DFT results

Fe3Mn (Pm-3m, #221) | PET-OMat-S (machine-learned potential) | Voigt–Reuss–Hill shear modulus: 68.92 GPa | Hill-averaged Young's modulus: 142.4 GPa | stiffness matrix element C11: 82.68 GPa | stiffness matrix element C12: 34.91 GPa | stiffness matrix element C44: 135.2 GPa | Poisson's ratio (Voigt–Reuss–Hill average): 0.033
RuTiV2O8 (Cm) | MACE-MPA-0 (machine-learned potential) | Voigt–Reuss–Hill shear modulus: 48.92 GPa | Hill-averaged Young's modulus: 132.3 GPa
CrMgO3 (Pm-3m, #221) | CHGNet 0.3.0 (machine-learned potential) | Voigt–Reuss–Hill shear modulus: 17.77 GPa | Hill-averaged Young's modulus: 51.24 GPa | stiffness matrix element C11: 152.2 GPa | stiffness matrix element C12: 144.7 GPa | stiffness matrix element C44: 42.95 GPa | Poisson's ratio (Voigt–Reuss–Hill average): 0.442
PtSe4Zr (P2/m, #10) | SevenNet-0+D3(BJ) (machine-learned potential) | Voigt–Reuss–Hill shear modulus: 14.44 GPa | Hill-averaged Young's modulus: 40.12 GPa | Poisson's ratio (Voigt–Reuss–Hill average): 0.390
NbO8V2W (Cmm2, #35) | SevenNet-0 (machine-learned potential) (remark: doubtful: it relaxed to a cell whose proportions differ from the given one's by over 8%) | Voigt–Reuss–Hill shear modulus: 59.55 GPa | Hill-averaged Young's modulus: 162.6 GPa
Fe4CoNi3 (I4/mmm) | SevenNet-0 (machine-learned potential) | Voigt–Reuss–Hill shear modulus: 50.59 GPa | Hill-averaged Young's modulus: 135.9 GPa | stiffness matrix element C11: 239.0 GPa | stiffness matrix element C12: 68.77 GPa | stiffness matrix element C13: 126.2 GPa | stiffness matrix element C33: 182.9 GPa
GeO3Si (Pm-3m, #221) | PBE | Voigt–Reuss–Hill shear modulus: 127.9 GPa | Hill-averaged Young's modulus: 321.7 GPa | stiffness matrix element C11: 317.5 GPa | stiffness matrix element C12: 172.4 GPa | stiffness matrix element C44: 187.0 GPa
galena (lead sulfide) (Fm-3m, #225) | PBE | Voigt–Reuss–Hill shear modulus: 30.28 GPa | Hill-averaged Young's modulus: 76.31 GPa | stiffness matrix element C11: 125.4 GPa | stiffness matrix element C12: 16.88 GPa | stiffness matrix element C44: 20.05 GPa [measured: shear modulus 33 GPa (cubic, polycrystal, 293 K), Young's modulus 68.95 GPa (polycrystal, resonant ultrasound spectroscopy), C11 127 GPa (rock salt, 300 K), C12 29.8 GPa (300 K), C44 24.8 GPa (galena, single crystal, 298 K)]